Within vdW-DF2, $\mathrm{Ni_{Cu}}$ (site 1 of 2) in orthorhombic Cu$_3$Si in No. 59 (1/24 substitution) (remark: doubtful: it includes the strain energy of another functional's geometry) is found to have a substitutional energy of -0.51 eV.

trigonal Hf$_2$N(10$\bar{1}$0) in No. 164 (8.3-Å-thick slab) was studied in r²SCAN, where its average DOS within approximately ±0.2 eV of the Fermi level equals 1.062 states/eV per atom.

rhombohedral Al$_2$GaNi$_4$Y(11$\bar{2}$0) in No. 166 (8.0-Å-thick slab) was studied in GGA-PBEsol, where its average DOS within approximately ±0.2 eV of the Fermi level equals 0.609 states/eV per atom.

A (110)-cut slab of AgZrMg (~12 Å thick, indexed on the ordered crystal's axes, outermost Ag replaced by Cu) was studied in GGA-PBEsol, where its vacuum work function equals 3.96 eV.

orthorhombic ordered TaW$_{0.5}$Mo$_{2.5}$ in No. 69 was studied in GGA-PBEsol, where its volume per atom equals 15.9 A^3/atom.

Within PET-MAD-S 1.6 (machine-learned potential), a 2D sheet of rhombohedral GeP in No. 160 (1-layer) (remark: doubtful: it includes the strain energy of another functional's geometry) is found to have a heat of formation of -0.01 eV per atom.

tetragonal V$_3$TaTi$_4$N$_4$ in No. 107 was studied in SevenNet-0 (machine-learned potential), where its Debye temperature Θ$_D$ from the average sound velocity equals 511.5 K.

A (110)-cut slab of GaNiSc$_2$ (~9 Å thick, indexed on the ordered crystal's axes, outermost Ni replaced by Pd) was studied in HISS, where its vacuum work function equals 3.81 eV.

The point defect Sn_As (site 1 of 2) in Rb2As2SSe3 in P1, triclinic (1 in 8) was studied in r2SCAN+rVV10, where its total spin magnetic moment of the cell equals 1 Bohr magnetons and its max. atomic spin moment m$_s$ equals 0.169 Bohr magnetons.

monoclinic GaAlInSe$_3$ in No. 8 was studied in PBEsol0, where its calculated energy band gap equals 2.39 eV.

$\mathrm{V_{Co}}$ (q = 0) (site 5 of 5) in tetragonal NiCo$_{14}$Ir in No. 123 (32-atom simulation cell, with respect to the elemental phases) was studied in MACE-MPA-0 (machine-learned potential), where its energy of formation equals 1.75 eV.

Within r²SCAN, cubic Sn$_4$Cu$_4$PtNi$_3$Sc$_4$ in No. 215 is found to have a heat of formation of -0.52 eV per atom.

monoclinic HgMnCa$_4$O$_6$ in No. 12 was studied in MACE-MPA-0 (machine-learned potential), where its Γ-point frequency of the computational cell's topmost phonon branch equals 423.3 1/cm.

Within rev-vdW-DF2, $\mathrm{Zr_{Y}}$ in ThSi2-type YSi$_2$ (1/10 substitution) (remark: doubtful: it includes the strain energy of another functional's geometry) is found to have a substitutional energy of 0.87 eV.

Within GGA-PBEsol, a (110)-cut slab of Ga$_2$Pd$_2$PtRh (thickness: approx. 7 Å, indexing: ordered cell) is found to have a unit-cell parameter a of 5.453 Å, a b-axis length of 8.711 Å, an average nearest-neighbor distance ⟨d$_{NN}$⟩ of 2.469 Å and an out-of-plane distance between the outermost atoms of 5.943 Å.

Within HSE12s+SOC, a (100)-cut slab of ScSrP (~10 Å thick, indexed on the ordered crystal's axes, outermost Sc replaced by Zr) is found to have an average DOS within approximately ±0.2 eV of the Fermi level of 0.704 states/eV per atom.

Within r²SCAN, $\mathrm{V_{B}}$ (q = 0) in cubic Rh$_6$Sc$_2$B in No. 225 (36-atom simulation cell, with respect to the elemental phases) is found to have an energy of formation of 2.28 eV.

Within BEEF-vdW, LaPtRhGe2 in P4/nmm is found to have an average DOS within approximately ±0.2 eV of the Fermi level of 0.478 states/eV per atom.

hexagonal Zr$_2$N$_2$Se(10$\bar{1}$1) in No. 194 (12.2-Å-thick slab) was studied in GGA-PBEsol, where its calculated smallest valence-to-conduction band gap at the same k-point equals 1.099 eV.

tetragonal Y$_2$Sb in No. 139 was studied in SevenNet-0 (machine-learned potential), where its bulk elastic modulus equals 60 GPa.

Within r²SCAN, tetragonal Zn$_2$PAt(110) in No. 122 (6.3-Å-thick slab) is found to have a surface energy per unit area of 0.43 J/m^2.

triclinic AuAg$_3$Ta$_8$ in No. 1 was studied in HSE12s (remark: doubtful: it includes the strain energy of another functional's geometry), where its mixing energy relative to Ta$_2$Au and Ta$_2$Ag in the C2/m structure equals -0.156 meV per atom.

TiV5Sb2 in P-4m2 was studied in vdW-DF3-opt2, where its average DOS within approximately ±0.4 eV of the Fermi level equals 1.145 states/eV per atom.

triclinic Ti$_3$HfCN$_2$ in No. 1 was studied in r²SCAN (remark: doubtful), where its mixing energy relative to Hf$_4$CN$_2$ and Ti$_4$CN$_2$ in the P1 structure equals 21.30 meV per atom.

A neutral Al vacancy (site 3 of 3) in La2AgCu3Al4 in P-4m2 (30-atom cell, from the pure elements) was studied in GGA-PBEsol, where its energy of formation equals 1.62 eV.

Within HISS, $\mathrm{S_{Br}}$ in a sheet of RhBr$_3$ (1/24 substitution) is found to have a calculated largest spacing between adjacent energy levels near the Fermi level of 2.645 eV, a calculated electronic gap between occupied and empty levels of 2.645 eV, a total spin magnetic moment of the cell of 1 Bohr magnetons and a max. atomic spin moment m$_s$ of 0.564 Bohr magnetons.

$\mathrm{Cu_{Zn}}$ in orthorhombic ZnSnMg$_2$O$_4$ in No. 25 (1/4 substitution) was studied in r2SCAN+D3(BJ), where its unit-cell parameter a equals 4.201 Å, its b-axis length equals 6.785 Å, its lattice parameter c equals 3.266 Å, its average nearest-neighbor distance at the 6-coordinate dopant site equals 2.132 Å and its per-atom volume change ΔV/V$_0$ equals -0.605 %.

Within optB86b-vdW, a neutral Co vacancy in HfVCo4 in F-43m (24-atom cell) is found to have an average DOS within approximately ±0.4 eV of the Fermi level of 1.542 states/eV per atom.

trigonal AgPdV$_2$S$_4$(11$\bar{2}$0) in No. 164 (4.7-Å-thick slab) was studied in PET-OMat-S (machine-learned potential), where its surface energy per unit area equals 0.84 J/m^2.

Within r²SCAN, $\mathrm{Se_{Te}}$ (q = 0) in tetragonal Al$_2$TeSe$_4$ in No. 87 (28-atom simulation cell, with respect to the elemental phases) is found to have an energy of formation of 0.48 eV.

Within GGA-PBEsol, $\mathrm{Se_{i}}$ (q = 0) in orthorhombic ordered CdS$_{0.25}$Se$_{0.75}$ in No. 38 (periodic cell with 32 atoms) is found to have a calculated largest spacing between adjacent energy levels near the Fermi level of 0.464 eV and a calculated electronic gap between occupied and empty levels of 0.464 eV.

$\mathrm{Al_{Ir}}$ (q = 0) in tetragonal Al$_3$RhIr$_2$ in No. 123 (periodic cell with 24 atoms) was studied in r²SCAN, where its average DOS within approximately ±0.4 eV of the Fermi level equals 0.310 states/eV per atom.